Computed values

Crystal  Symmetry  Case  Theory  HSE06 ΔE_form(H_i, q = +1) at the top of the valence band with the chemical potential taken from H₂ gas [eV]
AlGaSbAs  R3m  Hᵢ center  the study of a defect in HSE06 (with r2SCAN's lattice and size correction)  1.28
Sn₂Cd₂SbAs₃  C2  Hᵢ center  the study of a defect in HSE06 (with r2SCAN+rVV10's lattice and size correction)  0.94
SnHgAg₂S₄  Pmn2₁  Hᵢ center  the study of a defect in HSE06 (with r2SCAN+rVV10's lattice and size correction)  0.26